Compound	Symmetry	System	Method	Remark	Result	observed
BaNiO6SbSr	F-43m	+2% biaxial strain in the (001) plane	DFT (PBEsol)	doubtful: the average over energy may be far from the value at the Fermi level itself, and can even change the other way	density of states N(E) averaged over approximately E_F ± 0.2 eV 0.235 states/eV per atom	-
Al3AsB4N6	R3m	-0.8% biaxial strain in the (0001) plane	MS-PBEl	-	volume per atom 8.9 Å³/atom	-
GaS4V2	Fd-3m	-	DFT (PBEsol)	not the ground state	ΔH_f -0.84 eV/atom	-
AlAsBi3Ga3	Pmm2	-	HSE06 hybrid DFT	-	volume per atom 29.5 Å³/atom	-
wurtzite CdO	P63mc	started as Cmc21	SevenNet-l3i5 (machine-learned potential)	-	stiffness matrix element C44 19.84 GPa; energy relative to wurtzite 0.000 meV/atom; ν_VRH 0.406; longitudinal wave velocity of the polycrystalline aggregate 4.480 km/s; speed of sound (shear waves, polycrystal) 1.782 km/s; θ_D from the mean sound velocity 233.3 K	CdO (NaCl structure, Fm-3m): Debye temperature 255 K (diffraction, neutral-atom scattering factors, X-ray Debye-Waller factors)
CePtPO	P4/nmm	-	SevenNet-0 (machine-learned potential)	-	K_0 113 GPa	-
Au2IrSc4Zn	R-3m	-	r2SCAN meta-GGA	-	density of states N(E) averaged over approximately E_F ± 0.2 eV 0.628 states/eV per atom	-
NiPd2Fe	P4/mmm	+2% biaxial strain in the (001) plane	DFT (PBEsol)	-	net magnetic moment μ 1.14 μB/atom	-